Computed values

* B2 TiRu (space group Pm-3m), +2.25% shear strain between [110] and [001]: GGA-PBEsol reflectance at 589 nm 59.02 %, refractive index at 589 nm 5.071, extinction coefficient at 589 nm 3.555, refractive index at 193 nm 0.866, extinction coefficient at 193 nm 2.646
* cubic TaZrAl4 (space group F-43m): LDA reflectance at 589 nm 53.46 %, refractive index at 589 nm 4.035, extinction coefficient at 589 nm 3.054, refractive index at 193 nm 1.293, extinction coefficient at 193 nm 2.708
* TaCoSi (space group P-42m): r²SCAN reflectance at 589 nm 47.57 %, refractive index at 589 nm 4.709, extinction coefficient at 589 nm 1.826, extinction coefficient at 193 nm 2.913
* SnCdSSe (space group P2/m), -2.4% biaxial strain in the (001) plane: GGA-PBEsol reflectance at 589 nm 42.41 %, refractive index at 589 nm 3.735, refractive index at 193 nm 1.011, extinction coefficient at 193 nm 1.908
* tetragonal YPd5Se (space group P4/mmm), on the lattice of YPd5Te: BEEF-vdW reflectance at 589 nm 49.64 %, refractive index at 589 nm 3.049, extinction coefficient at 589 nm 2.797, refractive index at 193 nm 1.169, extinction coefficient at 193 nm 1.686
* trigonal Ga2Al4As3Sb3 (space group P3m1): GGA-PBEsol reflectance at 589 nm 40.75 %, refractive index at 589 nm 4.334, extinction coefficient at 589 nm 0.898, refractive index at 193 nm 0.869, extinction coefficient at 193 nm 2.365
* trigonal TiTa2S2Se4 (space group P3m1): LDA reflectance at 589 nm 28.61 %, refractive index at 589 nm 3.177, extinction coefficient at 589 nm 0.594, refractive index at 193 nm 1.755, extinction coefficient at 193 nm 2.052
* ZnO (space group P3m1), +2.4% uniaxial strain along [11-20]: HSE06 reflectance at 589 nm 11.94 %, refractive index at 589 nm 2.056, extinction coefficient at 589 nm 0.000, refractive index at 193 nm 1.892, extinction coefficient at 193 nm 0.338 [experiment: unstrained ZnO (zincite, P63mc): refractive index 2.013 (at 589 nm)]
* Zr3Ir2PdGaAl2 (space group Amm2), on the lattice of Ti3Ir2PdGaAl2: GGA-PBEsol reflectance at 589 nm 53.87 %, refractive index at 589 nm 3.851, extinction coefficient at 589 nm 3.140, refractive index at 193 nm 1.831, extinction coefficient at 193 nm 2.735
* tetragonal In3GaAs3Bi (space group P4/mmm): BEEF-vdW reflectance at 589 nm 74.53 %, refractive index at 589 nm 2.681, refractive index at 193 nm 0.944, extinction coefficient at 193 nm 1.899
* cubic Cr (space group Im-3m): GGA-PBEsol reflectance at 589 nm 62.38 %, refractive index at 589 nm 4.453, refractive index at 193 nm 0.836 [experiment: refractive index 3.2 (at 633 nm)]
* tetragonal Nb2Cu3 (space group P4/nmm): GGA-PBEsol (remark: doubtful) reflectance at 589 nm 57.27 %, refractive index at 589 nm 2.778, extinction coefficient at 589 nm 3.425
* orthorhombic Cu2ZnSnS4 (space group Ama2): GGA-PBEsol reflectance at 589 nm 24.99 %, refractive index at 589 nm 2.769, extinction coefficient at 589 nm 0.749, refractive index at 193 nm 2.146, extinction coefficient at 193 nm 2.111 [experiment: Cu2ZnSnS4 (I-4): refractive index 2.812 (at 619.9 nm, 300 K, spectroscopic ellipsometry)]
* cubic Au (space group Fm-3m), -1.5% biaxial strain in the (111) plane: GGA-PBEsol (remark: doubtful: two programs disagree under PBEsol) reflectance at 589 nm 66.40 %, refractive index at 589 nm 1.024, extinction coefficient at 589 nm 2.845, refractive index at 193 nm 1.544 [experiment: unstrained Au (Fm-3m): refractive index 0.19 (at 950 nm, 298 K)]
* pyrochlore Bi2Ir2O7, +1.5% biaxial strain in the (111) plane: LAK reflectance at 589 nm 12.81 %, refractive index at 589 nm 2.098, extinction coefficient at 589 nm 0.167, refractive index at 193 nm 1.612, extinction coefficient at 193 nm 1.628
* NiGe2P3 (space group Cm): r²SCAN reflectance at 589 nm 37.42 %, refractive index at 589 nm 3.378, extinction coefficient at 589 nm 1.557, refractive index at 193 nm 1.451, extinction coefficient at 193 nm 2.545
* orthorhombic Cs2GeClBr3 (space group Immm): GAM (remark: doubtful) reflectance at 589 nm 19.21 %, extinction coefficient at 589 nm 0.430
* AlNbF8 (space group Amm2): GW (G0W0 from PBEsol) reflectance at 589 nm 2.949 %, refractive index at 589 nm 1.415, extinction coefficient at 589 nm 0.000, refractive index at 193 nm 1.476, extinction coefficient at 193 nm 0.000
* cubic Ni3Pb (space group Pm-3m), on the lattice of Pd3Pb: r²SCAN reflectance at 589 nm 58.50 %, refractive index at 589 nm 2.263, extinction coefficient at 589 nm 3.341, refractive index at 193 nm 0.918, extinction coefficient at 193 nm 1.971
* Ta2WS2Se4 (space group P3m1): rev-vdW-DF2 reflectance at 589 nm 33.76 %, refractive index at 589 nm 3.694, extinction coefficient at 589 nm 0.522, refractive index at 193 nm 1.932, extinction coefficient at 193 nm 2.220
* bct In, +2% uniaxial strain along [001]: r²SCAN reflectance at 589 nm 88.84 %, refractive index at 589 nm 1.151, extinction coefficient at 589 nm 6.055, refractive index at 193 nm 0.123, extinction coefficient at 193 nm 1.828 [experiment: unstrained In (I4/mmm): refractive index 1.83 (at 1050 nm, 298 K)]
* monoclinic Zn3Hg5Se4Te4 (space group Cm): r²SCAN reflectance at 589 nm 31.07 %, refractive index at 589 nm 3.389, extinction coefficient at 589 nm 0.633, refractive index at 193 nm 1.734, extinction coefficient at 193 nm 1.963
* tetragonal Hf2IrRhCo2Ga2 (space group P-4m2): r²SCAN reflectance at 589 nm 44.84 %, extinction coefficient at 589 nm 1.626, refractive index at 193 nm 1.753
* orthorhombic Ca3MgS4 (space group Cmmm): G0W0+BSE reflectance at 589 nm 14.68 %, refractive index at 589 nm 2.242